1. tetragonal Fe2 Nb1 V1 in P4/mmm, #123, (110) face, 3.9 Å thick film: r2SCAN (remark: doubtful) vacuum work function 4.21 eV
2. Hf2 S2 Se4 Ti1, As_S in a sheet, 1 out of 6: r2SCAN (remark: doubtful) vacuum work function 5.99 eV
3. Cu3AsSe4 in Pmn21, (010) surface, 13.4 Å film: LDA vacuum work function 5.43 eV
4. hexagonal As1 Hf2 Ni1 P1 in P63/mmc, #194, (10-10) face, 6.5 Å thick film: HSE06 vacuum work function 3.99 eV
5. monoclinic ordered RhAs0.5Sb0.5 in P21/c, #14, (001) face, 14.4 Å thick film: PBEsol vacuum work function 4.76 eV
6. monoclinic S2 Se1 Sn6 Te3 in C2/m, #12, (010) face, 19.3 Å thick film: HSE06 vacuum work function 4.17 eV
7. tetragonal O1 Sc3 Sn1 in P4/mbm, #127, (100) face, 9.2 Å thick film: optB86b-vdW vacuum work function 2.93 eV
8. monoclinic Al1 Au8 Pd2 in C2/m, #12, (100) face, 6.9 Å thick film: r2SCAN vacuum work function 4.94 eV
9. IrIn2, (110) film, about 9 Å thick: WC vacuum work function 4.37 eV
10. hexagonal Mo1 N2 Ta1 in P-6m2, #187, (11-20) face, 7.2 Å thick film: optB88-vdW vacuum work function 3.83 eV
11. tetragonal Ag5 Mg4 Zr1 in P4/mmm, #123, (110) face, 8.9 Å thick film: GAM vacuum work function 3.83 eV
12. orthorhombic Ge4 Ni1 Pt5 in Amm2, #38, (010) face, 6.9 Å thick film: HSE06 vacuum work function 4.88 eV